First-principles data

* TiPtSi2 [Pmn21], (010) surface, 11.2 Å film: revPBE average DOS within approximately ±0.2 eV of the Fermi level 0.742 states/eV per atom
* Fe2O3 [R-3c], (0001) facet, thickness t = 6.6 Å: LDA average DOS within approximately ±0.2 eV of the Fermi level 0.862 states/eV per atom, spin polarization around the Fermi energy -87.45 %, largest local spin magnetic moment μ_spin 2.967 μB
* Zr2BC [R-3m]: PBE average DOS within approximately ±0.2 eV of the Fermi level 0.431 states/eV per atom, Fermi-surface average of v_F 5.504 10⁵ m/s
* ordered W0.5Mo0.5 [Pmmm], (001) facet, thickness t = 4.4 Å: PBE average DOS within approximately ±0.2 eV of the Fermi level 0.978 states/eV per atom
* CsCl-type AgSc, (110) facet, thickness t = 14.4 Å: WC average DOS within approximately ±0.2 eV of the Fermi level 1.010 states/eV per atom
* B19 WIr [Pmma], (100) facet, thickness t = 4.4 Å: WC average DOS within approximately ±0.2 eV of the Fermi level 0.880 states/eV per atom
* CdIn [P4/nmm], (110) facet, thickness t = 4.5 Å: PW91 (remark: doubtful: the k-mesh, or the interpolation on it, may be too coarse) average DOS within approximately ±0.2 eV of the Fermi level 0.739 states/eV per atom
* TaNb2C3 [I4/mmm], (001) facet, thickness t = 13.4 Å: r2SCAN average DOS within approximately ±0.2 eV of the Fermi level 0.291 states/eV per atom
* LuSc2N3 [P-3m1], (10-10) facet, thickness t = 11.2 Å: PBEsol average DOS within approximately ±0.2 eV of the Fermi level 0.239 states/eV per atom
* Mn3Ir [P63/mmc], (0001) surface, 6.0 Å film: PBE (remark: doubtful) average DOS within approximately ±0.2 eV of the Fermi level 1.690 states/eV per atom
* Hf2TiSe6 [R-3]: LDA (VWN) (remark: doubtful) average DOS within approximately ±0.2 eV of the Fermi level 0.171 states/eV per atom
* Ni3Cd2Sn2 [C2/m], (001) facet, thickness t = 9.8 Å: r2SCAN average DOS within approximately ±0.2 eV of the Fermi level 0.679 states/eV per atom
* HfZrSi2 [Pmc21], (010) surface, 5.3 Å film: PBE average DOS within approximately ±0.2 eV of the Fermi level 1.051 states/eV per atom
* CuO [P4_2/mmc]: PBE+D3(BJ) average DOS within approximately ±0.2 eV of the Fermi level 0.547 states/eV per atom, Fermi-surface average of v_F 3.008 10⁵ m/s
* TiCuAl3 [P3m1]: PBE average DOS within approximately ±0.2 eV of the Fermi level 0.604 states/eV per atom
* AgCd [Pm-3m], (110) facet, thickness t = 7.0 Å: r2SCAN+D3(BJ) (remark: doubtful) average DOS within approximately ±0.2 eV of the Fermi level 0.351 states/eV per atom